Computed values

## chalcopyrite MgSnAs2
PBE results
theoretical maximum bandgap in the neighbourhood of the Fermi energy: 0.381 eV
theoretical gap between the highest occupied and lowest unoccupied levels: 0.381 eV

## Ge2 S1 Te1 (Cm), (010) surface plane, 8.0 Å slab
PBEsol results
mean nearest-neighbour distance: 2.533 Å
z_max − z_min of the slab's atomic positions: 6.308 Å
smallest interatomic separation: 2.434 Å